r²SCAN gives rhombohedral BiMgO3 [R3, rhombohedral] a maximum squared thickness-shear coupling factor of 0.8 %, a largest effective transverse piezoelectric coefficient of a clamped film of 0.56 C/m² and a maximum piezoelectric energy-harvesting figure of merit (FOM) of 2.3 GPa. r²SCAN gives hexagonal Ba7Cl2F12 [P-6, hexagonal] a maximum squared thickness-shear coupling factor of 1.7 %, a largest effective transverse piezoelectric coefficient of a clamped film of 0.28 C/m² and a maximum piezoelectric energy-harvesting figure of merit (FOM) of 0.91 GPa. r²SCAN gives monoclinic BaZrGe2O7 [C2, monoclinic] a maximum squared thickness-shear coupling factor of 4.6 %, a largest effective transverse piezoelectric coefficient of a clamped film of 0.81 C/m² and a maximum piezoelectric energy-harvesting figure of merit (FOM) of 4.3 GPa. r2SCAN+rVV10 and r2SCAN gives Ga7AlSb8 [F-43m] a maximum squared thickness-shear coupling factor of 0.7 %, a largest effective transverse piezoelectric coefficient of a clamped film of 0.20 C/m² and a maximum piezoelectric energy-harvesting figure of merit (FOM) of 0.3 GPa. r²SCAN predicts that monoclinic Cu2SiS3 has a maximum squared thickness-shear coupling factor of 0.3 %, a largest effective transverse piezoelectric coefficient of a clamped film of 0.11 C/m² and a maximum piezoelectric energy-harvesting figure of merit (FOM) of 0.14 GPa. r²SCAN gives monoclinic Mg3Al14O24 [Cm, monoclinic] a maximum squared thickness-shear coupling factor of 0.2 %, a largest effective transverse piezoelectric coefficient of a clamped film of 0.21 C/m² and a maximum piezoelectric energy-harvesting figure of merit (FOM) of 0.57 GPa. r2SCAN+U and HSE06 gives orthorhombic MgFeTi4O10 [Amm2, orthorhombic] a maximum squared thickness-shear coupling factor of 0.3 %, a largest effective transverse piezoelectric coefficient of a clamped film of 0.23 C/m² and a maximum piezoelectric energy-harvesting figure of merit (FOM) of 0.25 GPa. r2SCAN+U and HSE06 gives huntite-type GdFe3(BO3)4 a maximum squared thickness-shear coupling factor of 11.5 %, a largest effective transverse piezoelectric coefficient of a clamped film of 1.60 C/m² and a maximum piezoelectric energy-harvesting figure of merit (FOM) of 21.1 GPa. r²SCAN gives tetragonal Ti2Ni2GaBi [I-42d, tetragonal] a maximum squared thickness-shear coupling factor of 1.6 %, a largest effective transverse piezoelectric coefficient of a clamped film of 0.66 C/m² and a maximum piezoelectric energy-harvesting figure of merit (FOM) of 1.6 GPa. r2SCAN+rVV10 and r2SCAN gives tetragonal In3AlSb4 [I-42m, tetragonal] a maximum squared thickness-shear coupling factor of 0.2 %, a largest effective transverse piezoelectric coefficient of a clamped film of 0.11 C/m² and a maximum piezoelectric energy-harvesting figure of merit (FOM) of 0.1 GPa. r2SCAN+U and HSE06 gives rhombohedral GdCr3(BO3)4 [R32, rhombohedral] a maximum squared thickness-shear coupling factor of 7.9 %, a largest effective transverse piezoelectric coefficient of a clamped film of 1.18 C/m² and a maximum piezoelectric energy-harvesting figure of merit (FOM) of 15.5 GPa. r²SCAN predicts that tetragonal spinel LiZnNbO4 [P4_322, tetragonal] has a maximum squared thickness-shear coupling factor of 0.0 %, a largest effective transverse piezoelectric coefficient of a clamped film of 0.12 C/m² and a maximum piezoelectric energy-harvesting figure of merit (FOM) of 0.11 GPa. r²SCAN gives orthorhombic SrCaZnP2 [Cmc2_1, orthorhombic] a maximum squared thickness-shear coupling factor of 9.7 %, a largest effective transverse piezoelectric coefficient of a clamped film of 0.91 C/m² and a maximum piezoelectric energy-harvesting figure of merit (FOM) of 6.2 GPa. r²SCAN predicts that monoclinic Ru2As3P [Pm, monoclinic] has a maximum squared thickness-shear coupling factor of 0.0 %, a largest effective transverse piezoelectric coefficient of a clamped film of 0.13 C/m² and a maximum piezoelectric energy-harvesting figure of merit (FOM) of 0.05 GPa. r2SCAN+rVV10 and r2SCAN predicts that ZrGeTeSe3 [Cmc21] has a maximum squared thickness-shear coupling factor of 1.0 %, a largest effective transverse piezoelectric coefficient of a clamped film of 0.27 C/m² and a maximum piezoelectric energy-harvesting figure of merit (FOM) of 0.56 GPa. r²SCAN predicts that orthorhombic Cd4OS3 [Pmn2_1, orthorhombic] has a maximum squared thickness-shear coupling factor of 9.1 %, a largest effective transverse piezoelectric coefficient of a clamped film of 0.68 C/m² and a maximum piezoelectric energy-harvesting figure of merit (FOM) of 4.8 GPa.